Compound; Symmetry; Theory; net magnetization [μB per atom]
Cu(NO3)2; P-1; r²SCAN+rVV10; 0.11
W2CoRh; P4/mmm; r2SCAN meta-GGA; 0.00
TlCuAlF6; C2; r2SCAN meta-GGA; 0.11
SrNi2Ir; R-3m; r2SCAN meta-GGA; 0.23
Na2CaNpO4; P2/m; r²SCAN+U; 0.38
CaV3O5; P2_1/m; r²SCAN+U; 0.00
TaNbFe; Ima2; r2SCAN meta-GGA; 0.00
KMnTeO6; P312; r2SCAN meta-GGA; 0.22